Simulation summary

- SnHBr⁺ + H + 2e⁻ channel in electron ionization of gaseous SnH$_{2}$Br: CCSD(T)//ωB97X-D3(BJ) (remark: not checked against measurements) 0 K thermochemical threshold energy 10.56 eV
- Mg-substituted polar orthorhombic HfO$_{2}$ with Mg on 3.12% of cation sites and 1.56% of the O sites vacant to compensate it, (001) epitaxial film, -1% biaxial strain, alloy modeled by one Hf$_{31}$MgO$_{63}$ SQS: DFT (LDA) (remark: not checked against measurements) computed bandgap (counting any defect levels) 3.7 eV
- aqueous conversion of [Cu(C3H10N2)(H2O)3]²⁺ (square pyramidal, doublet, ligand bound by 2 amine N) to [Cu(C3H10N2)(H2O)2]²⁺ (square planar, doublet, ligand bound by 2 amine N), balanced by liquid water; ligand, in any protonation state: 1,3-diaminopropane: PBE0-D3(BJ)/SMD//B3LYP-D4 with no outer waters (remark: not checked against measurements; a structure keeps a stray imaginary mode) ΔG⦵ at 25 °C 9.1 kJ/mol
- amorphous In-Ga oxide (In:Ga = 3:1), Ga atom (bonded to 4 O; 3.00 Å from the defect) at an O vacancy (charge 0; the missing O was bonded to 2 In and 1 Ga; nearest metals Ga at 1.6 Å, In at 2.2 Å, In at 2.6 Å, Ga at 3.0 Å and In at 3.6 Å): LAK on r2SCAN geometries (remark: such values missed their lab check; a learned potential made the glass; the sign means little, as η is near 1) gallium-71 quadrupolar coupling C_Q 11.0 MHz
- amorphous-phase In$_{2}$O$_{3}$, In atom (bonded to 6 O; 3.46 Å from the defect) at interstitial H (charge +1; as a hydroxyl; nearest metals In at 2.6 Å, In at 2.6 Å, In at 2.6 Å, In at 3.1 Å and In at 3.5 Å): LAK on r2SCAN geometries (remark: such values missed their lab check, which had only other elements; a learned potential made the glass) C_Q(¹¹⁵In) -201 MHz
- Mo(111): cyclo[C(CHCH$_{2}$)CHCH(O)CHCHCH]* → cyclo[C(CCH$_{2}$)CHCH(O)CHCHCH]* + H*: RPBE//rev-vdW-DF2 (remark: not checked against measurements) ΔE of reaction with adsorbates at infinite separation 0.06 eV
- clean ruthenium (0001) surface, ordered monolayer of the amine C6H7N (R-NH2 → RNH2*, R = phenyl), areal density 3.97 nm⁻², 2-molecule supercell: BEEF-vdW on rev-vdW-DF2 geometries (remark: not checked against measurements) energy change per molecule on reaction of the gas with the uncoated surface (negative if energy is released) -0.70 eV, work function Φ of the uncoated substrate 5.23 eV
- amorphous Ga-Zn oxide (Ga:Zn = 1:5), Zn atom (neighbours O at 1.97, 1.98, 1.98 and 2.00 Å; nearest metal Zn at 2.79 Å; 3.03 Å from the defect) at interstitial H (charge 0; as H on metal; nearest metals Zn at 1.7 Å, Zn at 1.7 Å, Ga at 2.9 Å, Zn at 3.0 Å and Zn at 3.1 Å): HSE06 on r2SCAN geometries (remark: a learned potential made the glass; the structure isn't a minimum in HSE06; the isotropic part lacks core polarization; this form is never the stable one in HSE06) ⁶⁷Zn Fermi contact coupling constant -9.8 MHz, smallest-magnitude principal value of the ⁶⁷Zn hyperfine tensor -8.8 MHz, intermediate-magnitude principal value of the ⁶⁷Zn hyperfine tensor -9.7 MHz, ⁶⁷Zn hyperfine tensor eigenvalue of greatest magnitude -10.9 MHz
- Li + Ge system (two neutral atoms in free space), lowest-energy electronic state found: scalar-relativistic r2SCAN HOMO energy at 0.07 Å -7.29 eV, HOMO energy at 0.1 Å -7.23 eV, HOMO energy at 0.125 Å -7.11 eV, HOMO energy at 0.15 Å -6.95 eV, HOMO energy at 0.2 Å -6.72 eV, HOMO energy at 0.25 Å -6.64 eV
- S + In system (two neutral atoms in free space), lowest state found, E(AB) − E(A) − E(B): scalar-relativistic Hartree-Fock (remark: not checked against measurements) pair interaction energy at an interatomic distance of 1.3 Å 35.50 eV, pair interaction energy at an interatomic distance of 1.4 Å 23.32 eV, pair interaction energy at an interatomic distance of 1.5 Å 14.79 eV, pair interaction energy at an interatomic distance of 1.6 Å 8.845 eV, pair interaction energy at an interatomic distance of 1.8 Å 2.083 eV, pair interaction energy at an interatomic distance of 2 Å -0.665 eV
- HF/α-Al$_{2}$O$_{3}$(0001) adsorption system (7.3 molecules nm⁻², initially clean surface), reaction HF(g) → HF(surface, split or whole), 1.37 nm² supercell: rev-vdW-DF2//r2SCAN+rVV10 (remark: not checked against measurements; a rebuilt layer, which a real surface needn't reach) average ΔE of reaction over the coverage range from zero to the present coverage -1.93 eV, interval-averaged reaction energy (coverage from 5.1/nm² to the current coverage) -1.38 eV
- gas-phase reaction AlMe2(SiH3) → AlMe2 + SiH3: r2SCAN-D4//PBE0-D3(BJ) (remark: not checked against measurements) DH_298 (bond dissociation enthalpy) 273.0 kJ/mol
- non-crystalline In–Ga–Zn oxide with [In]:[Ga]:[Zn] = 2:1:1, In atom (neighbours O at 2.02, 2.11, 2.17, 2.17 and 2.39 Å; nearest metal In at 3.14 Å; 4.36 Å from the defect) at an O vacancy holding one H (charge 0; as H on metal; the missing O was bonded to 3 In and 1 Zn; nearest metals Ga at 1.7 Å, In at 1.8 Å, In at 2.3 Å, Zn at 2.9 Å and In at 3.6 Å): HSE06 on r2SCAN geometries (remark: a learned potential made the glass; this form is never the stable one in HSE06) s contribution to the local spin moment in the PAW sphere 0.004 electrons, p-projected spin density integrated over the atomic PAW sphere 0.001 electrons, l = 2 spin population in the atom's PAW augmentation sphere 0.000 electrons
- Al/F co-substituted polar orthorhombic Hf$_{0.5}$Zr$_{0.5}$O$_{2}$, Al at 3.12% of the cation sublattice and F at 1.56% of the anion sublattice, no applied stress, random alloy modelled by one Zr$_{16}$Hf$_{15}$AlO$_{63}$F SQS, single-domain, axis convention: 1 the longest axis, 3 parallel to P on the fluorite-referenced branch: DFT-r2SCAN (remark: not checked against measurements) d$_{33}$ -1.6 pm/V, d$_{31}$ -4.9 pm/V, d$_{32}$ -2.2 pm/V, d$_{15}$ -4.8 pm/V, d$_{24}$ 7.4 pm/V, d$_{33}$,f of a substrate-clamped film along the c axis -3.56 pm/V
- bare W(110), reaction [CH3S]* + HfCp(NMe2)3 → NMe2* + [CH3S]Hf(C5H5)(NMe2)2 (HfCp(NMe2)3 = (cyclopentadienyl)tris(dimethylamido)hafnium) at a full inhibitor layer of methanethiol (bound by MeSH → CH3S* + ½ H2; 8.1 per nm²), less one molecule per cell,, 1.48 nm² cell: r2SCAN+rVV10 (remark: not checked against measurements; from a constrained structure, not a true saddle; the reference layer relaxed to a lower form) apparent barrier (transition state vs. separated reactants) 4.49 eV, activation energy E$_{a}$ referenced to the adsorbed state 5.22 eV
- EtOH adsorbed on AlN(0001), with NH2 on three in four of the top Al atoms and NH3 on the rest, associative (non-dissociative) adsorption at 1.00 nm⁻²: rev-vdW-DF2//r2SCAN+rVV10 (remark: not checked against measurements; the slab has an unscreened polarization field) adsorption energy (negative if bound) -0.42 eV